First-principles data

With PBE, we obtain for triclinic ordered Ga₀.₅Al₀.₅As [P1] a lattice constant a of 5.747 Å, a lattice constant b of 7.045 Å and a lattice constant c of 8.140 Å.
Calculations on a (001)-oriented fcc cobalt surface (8.7 Å slab) with r2SCAN yield a density of states within about 0.2 eV of the Fermi level of 0.665 states/eV per atom, a spin polarisation near the Fermi level of -61.74 % and a largest spin moment on one atom of 2.026 μB.
With PBE, we obtain for orthorhombic Ru₅CoLu₂B₄ [Cmmm] (remark: doubtful: it includes the strain energy of another functional's geometry) a formation energy of -0.43 eV per atom.
Calculations on a (11-20)-oriented rhombohedral ordered Ta₀.₅Nb₀.₅C surface [R-3m] (4.7 Å slab) with r2SCAN yield a density of states within about 0.2 eV of the Fermi level of 0.514 states/eV per atom.
With PET-MAD-S 1.6 (machine-learned potential), we obtain for orthorhombic Bi₂Ag₉Au [Cmmm] a volume of 19.4 Å³ per atom.
Calculations on monoclinic ordered In₀.₅Ga₀.₅As₀.₅Sb₀.₂₅P₀.₂₅ [Pm] with PBEsol yield a bulk modulus of 59 GPa.
Calculations on a (100)-oriented monoclinic Al₄Ti surface [C2/m] (7.2 Å slab) with PBE yield a density of states within about 0.2 eV of the Fermi level of 0.737 states/eV per atom.
Calculations on the neutral sulfur vacancy (next to 4 Cd) in monoclinic ordered Cd₀.₆Zn₀.₄S₀.₆Se₀.₄ [Cm] (30-atom simulation cell) with PBEsol yield a calculated widest gap near the Fermi level of 0.848 eV and a calculated gap between filled and empty levels of 0.848 eV.
With WC, we obtain for 1T-tantalum diselenide (at a (0001) biaxial strain of -2.25%) a density of states within about 0.4 eV of the Fermi level of 0.444 states/eV per atom.
Calculations on triclinic ordered Hf₀.₁₂₅Zr₀.₁₂₅Ti₀.₇₅O₂ [P1] with PBE (remark: doubtful) yield a hole mass (harmonic mean over directions) of 3.028 m_e.
With HSE06, we obtain for a (101)-oriented tetragonal PdLi₂H₄ surface [I4/mmm] (14.7 Å slab) an electron affinity of 3.54 eV.
Calculations on MgCdSn2O6 [R3] with PBEsol yield a shear modulus (Hill average) of 61.07 GPa, a Young's modulus (Hill average) of 160.6 GPa, an elastic constant C11 of 276.9 GPa and an elastic constant C12 of 133.3 GPa.